DFT results

Sc2Pd3Pt (R-3m), on the lattice of Sc2Co3Pt by r²SCAN -> N(E) within ~0.2 eV of EF 0.608 states/eV per atom
Sn2PtSe6 (P-3m1) by rVV10 (remark: without LO-TO splitting) -> maximum zone-center phonon frequency (no LO-TO splitting) 227 1/cm
Zr3Rh2AuAl3 (P-62m) by GGA-PBEsol -> heat of formation -0.79 eV per atom
cadmium cyanamide (I-42d), +1.5% biaxial strain in the (100) plane by PET-OMAD-S+D3(BJ) (machine-learned potential) -> lowest optical phonon frequency at Γ (imaginary shown as negative) 22.02 1/cm